Calculated properties

[HSE06] Ba3SrAg4Se6 (space group Cm): mean bond length at the Ba site for 11-fold coordination = 3.533 angstrom, mean bond length at the Sr site for 11-fold coordination = 3.417 angstrom
[r²SCAN] Ba3SrGe2Se8 (space group Pm): mean bond length at the Ba site for 11-fold coordination = 3.602 angstrom, mean bond length at the Sr site for 11-fold coordination = 3.512 angstrom